Relaxed structures from a DFT study of a Si dangling bond (backed by three O) near the interface of SiO2 on Si(001) (model 2)

They can include metastable forms and reference structures, such as a clean host or a free molecule. Learned potentials proposed many of the starting structures, and made any amorphous part.

A reaction's end (H8O84SSi167), relaxed in HSE06:
260
Lattice="12.1738 0 0 0 12.1738 0 0.0833 -0.0539 29.9199" pbc="T T T"
H 12.108 8.168 0.089
Si 9.047 6.937 0.228
Si 7.024 10.741 0.605
Si 4.112 5.245 0.688
O 7.838 7.919 0.699
Si 0.935 0.412 0.863
O 8.603 5.563 0.954
O 3.899 6.797 1.081
Si 11.144 7.744 1.115
H 3.528 1.225 1.19
Si 10.058 3.003 1.15
O 2.046 11.428 1.175
Si 4.914 1.756 1.261
Si 0.015 4.086 1.264
Si 10.911 11.642 1.298
O 2.994 9.099 1.902
Si 7.318 8.831 1.977
Si 6.153 0.056 2.254
Si 1.134 2.333 2.334
Si 8.735 4.594 2.265
Si 4.745 3.761 2.391
Si 3.549 7.651 2.426
Si 9.926 1.142 2.527
Si 12.048 6.067 2.486
Si 10.992 9.646 2.487
Si 2.518 10.559 2.473
Si 5.589 8.002 3.526
Si 6.741 4.273 3.555
Si 9.034 9.185 3.641
Si 4.355 11.495 3.633
Si 7.933 0.662 3.667
Si 2.964 3.006 3.695
Si 1.798 6.677 3.708
Si 10.274 5.462 3.843
Si 0.638 10.216 3.838
Si 11.652 1.811 3.905
Si 6.131 6.127 4.904
Si 3.682 1.164 4.983
Si 7.311 2.482 5.005
Si 4.943 9.715 5.027
Si 8.494 10.991 5.031
Si 2.394 4.841 5.053
Si 9.641 7.352 5.057
Si 0.054 12.098 5.138
Si 10.973 3.658 5.171
Si 1.228 8.426 5.173
Si 4.293 5.481 6.305
Si 1.899 0.562 6.417
Si 5.489 1.831 6.352
Si 9.114 3.037 6.431
Si 7.856 6.705 6.405
Si 11.505 7.887 6.432
Si 3.107 9.094 6.401
Si 6.708 10.36 6.409
Si 10.339 11.536 6.405
Si 0.622 4.275 6.486
Si 6.101 0.014 7.732
Si 4.883 3.661 7.707
Si 3.685 7.273 7.735
Si 9.743 1.193 7.752
Si 1.254 2.399 7.759
Si 8.5 4.877 7.758
Si 12.145 6.091 7.811
Si 7.283 8.531 7.762
Si 10.942 9.726 7.774
Si 2.489 10.92 7.766
Si 7.927 0.585 9.095
Si 11.587 1.781 9.1
Si 3.07 3.038 9.097
Si 6.688 4.251 9.111
Si 10.318 5.466 9.137
Si 1.839 6.72 9.1
Si 5.469 7.919 9.116
Si 9.112 9.118 9.111
Si 0.625 10.334 9.095
Si 4.298 11.574 9.104
Si 7.294 2.39 10.441
Si 10.941 3.604 10.434
Si 2.446 4.878 10.424
Si 3.675 1.206 10.467
Si 6.102 6.103 10.453
Si 9.728 7.317 10.471
Si 1.229 8.537 10.479
Si 4.878 9.76 10.465
Si 8.533 10.946 10.466
Si 12.199 12.135 10.481
Si 0.598 4.268 11.739
Si 1.863 0.568 11.834
Si 5.493 1.792 11.835
Si 9.121 2.961 11.784
Si 4.275 5.483 11.78
Si 7.912 6.729 11.826
Si 11.549 7.943 11.821
Si 3.049 9.189 11.825
Si 6.702 10.372 11.811
Si 10.37 11.503 11.837
Si 1.248 2.459 13.064
Si 4.918 3.663 13.13
Si 8.5 4.821 13.059
Si 12.124 6.077 13.093
Si 3.68 7.335 13.092
Si 9.719 1.134 13.168
Si 7.353 8.603 13.179
Si 6.042 12.13 13.228
Si 10.988 9.724 13.284
Si 2.436 10.944 13.298
Si 1.796 6.757 14.339
Si 11.615 1.804 14.377
Si 3.072 3.062 14.411
Si 10.274 5.426 14.419
Si 5.51 7.95 14.446
Si 6.749 4.256 14.499
Si 7.885 0.515 14.557
Si 9.141 9.164 14.653
Si 0.615 10.345 14.715
Si 4.264 11.507 14.693
Si 2.556 4.995 15.62
Si 10.983 3.594 15.712
Si 7.417 2.428 15.825
Si 6.357 6.208 15.758
Si 9.401 7.114 15.816
Si 12.191 0.159 15.925
Si 3.644 1.313 15.855
Si 1.147 8.355 15.946
Si 4.832 9.553 16.033
Si 8.499 10.975 16.101
O 7.868 6.662 16.376
Si 0.626 4.482 16.863
Si 4.226 6.053 16.959
Si 10.154 0.27 17.135
Si 5.52 2.008 17.095
Si 9.382 2.605 17.141
Si 11.472 7.274 17.09
Si 3.201 8.222 17.249
Si 1.813 0.938 17.282
Si 6.713 9.934 17.431
O 12.125 5.839 17.506
O 5.317 3.372 17.952
O 5.788 0.837 18.167
H 2.223 11.992 18.169
Si 1.474 3.031 18.441
O 11.303 7.982 18.531
O 9.196 3.392 18.598
Si 4.284 4.424 18.617
O 3.011 8.505 18.863
Si 6.018 11.594 18.875
O 2.907 3.633 18.952
O 10.075 10.19 19.098
Si 7.244 8.457 19.322
Si 10.671 11.678 19.256
O 8.807 7.973 19.442
O 6.272 7.156 19.509
Si 10.268 8.665 19.535
O 0.496 3.006 19.731
O 4.704 11.311 19.773
O 7.36 11.719 19.774
O 12.219 11.707 19.779
O 4.918 4.936 20.009
Si 8.959 3.255 20.201
O 9.82 0.218 20.43
O 7.947 2.018 20.436
Si 2.945 8.299 20.472
H 6.967 9.308 20.504
Si 5.392 6.347 20.623
Si 8.254 0.47 20.723
H 4.226 2.093 20.806
O 2.43 -0.006 20.856
O 10.362 2.955 20.931
O 1.441 7.904 20.914
H 4.941 2.168 20.997
O 8.259 4.506 20.959
O 4.062 7.219 20.958
O 10.982 8.669 20.97
Si 3.738 11.215 21.055
Si 0.833 12.125 21.148
Si 11.949 2.801 21.151
O 3.264 9.689 21.204
O 0.256 1.358 21.684
Si 12.209 7.926 21.719
O 11.724 6.396 21.829
O 6.299 5.948 21.914
O 0.177 3.882 22.266
Si 7.349 4.758 22.294
O 0.603 11.038 22.294
H 7.794 10.858 22.397
O 4.575 11.578 22.375
S 7.826 -0.006 22.689
O 6.627 3.371 22.751
Si 12.014 5.292 22.956
O 0.142 8.672 23.159
O 8.243 5.199 23.576
Si 12.224 10.241 23.568
O 5.001 1.539 23.79
O 1.123 5.795 23.771
Si 4.646 -0.025 23.876
O 10.707 10.743 23.851
O 10.798 5.271 23.999
Si 6.117 2.643 24.113
O 3.186 11.926 24.531
Si 9.416 4.775 24.619
O 9.558 3.166 24.763
O 5.734 11.408 24.806
O 0.989 10.517 24.862
O 7.315 1.934 24.951
O 5.431 3.771 25.024
O 5.545 6.377 24.977
O 6.286 8.881 25.031
O 8.236 10.546 24.986
O 3.185 5.225 25.079
Si 9.744 11.093 25.108
Si 1.604 5.403 25.245
O 9.639 0.53 25.316
Si 8.838 1.928 25.507
Si 4.704 5.102 25.509
Si 6.728 10.359 25.5
Si 2.384 10.979 25.549
O 0.929 3.976 25.66
Si 6.005 7.588 25.935
O 3.277 9.697 25.967
O 9.181 5.459 26.072
O 1.228 6.614 26.255
O 10.4 10.209 26.283
O 2.879 2.449 26.558
Si 1.351 2.902 26.805
O 7.341 7.207 26.754
O 0.423 1.551 26.885
O 2.114 11.75 26.938
O 4.83 7.895 26.999
O 8.815 2.251 27.085
O 4.74 5.13 27.123
O 6.659 10.467 27.124
H 3.591 2.607 27.183
Si 8.261 5.999 27.29
Si 3.705 8.981 27.361
O 12.016 8.501 27.58
Si 0.889 0.235 27.742
Si 1.071 7.415 27.652
Si 11.144 9.879 27.656
O 7.302 4.777 27.776
O 2.411 8.26 27.998
O 12.016 11.205 27.986
O 5.417 2.886 28.1
O 1.159 3.684 28.188
Si 5.767 4.476 28.162
O 5.477 0.26 28.338
O 4.384 10.025 28.41
O 9.125 6.572 28.542
Si 5.797 10.836 28.466
O 9.274 0.152 28.553
Si 8.874 1.719 28.589
O 0.893 6.259 28.788
O 9.987 9.787 28.811
Si 5.848 1.655 29.076
O 1.279 0.768 29.223
O 7.44 1.807 29.319
Si 1.301 4.774 29.346
O 9.861 2.64 29.469
O 5.479 5.096 29.616
Si 9.381 11.094 29.633
O 2.864 4.729 29.814
